Calculated properties

According to PBEsol, Co2Al2Ge (P-3m1) (remark: without LO-TO splitting) has a maximum zone-center phonon frequency (no LO-TO splitting) of 383 cm-1.